Simulation summary

We ran SCAN on Ba2PbSn3O9 in #123 and found that its effective mass of electrons is 0.23 m_e.